Simulation summary

1. Zn2WTi5 (I4/mmm): r²SCAN elastic constant (C11) 211 GPa, elastic constant (C12) 76.0 GPa, elastic constant (C13) 107 GPa, elastic constant (C33) 164 GPa, elastic constant (C44) 53.6 GPa, elastic constant (C66) 22.0 GPa
2. MoB2O6 (C2): r²SCAN shear modulus 41.0 GPa, Young's modulus 101 GPa, Poisson ratio 0.23, density 3.65 g/cm³, hydrostatic bulk modulus 60.9 GPa, universal anisotropy index 2.6
3. Li7FeO5F (P1): r2SCAN+U nearest neighbours (Fe–O) 1.75 Å, nearest neighbours (Li–O) 1.84 Å, nearest neighbours (Li–F) 1.94 Å
4. KCeVCl6 (P-31c): r2SCAN+U+rVV10 electron density of states mass 38 m_e, effective density of conduction states at 300 K 5.9e+21 per cm³, distance to the next conduction band of its spin 0.00 eV, hole density of states mass 26 m_e, effective density of valence states at 300 K 3.4e+21 per cm³, distance to the next valence band of its spin 0.00 eV
5. ordered LaAs0.5P0.5 (P4/mmm): r2SCAN+rVV10 volume 28.6 Å³/atom
6. CH10Cl3MnNO2 (P21/c): r2SCAN+U+rVV10 bulk modulus 20 GPa
7. Ga4Pd3NiSr2 (P-4m2): r²SCAN unscreened plasma energy of free electrons 4.89 eV, least unscreened plasma energy over polarisations 3.52 eV, lowest plasmon 12.09 eV, plasmonic quality −ε1/ε2 at 633 nm 0.92, sunlight absorbed by an opaque piece 29 %, daylight through a 10 nm film 36 %
8. Cs4P2Se9 (C2/c): r2SCAN with spin–orbit coupling valence spin splitting 0.00 meV, valence spin splitting coefficient α 0.00 eV Å, conduction spin splitting 0.00 meV, conduction spin splitting coefficient α 0.00 eV Å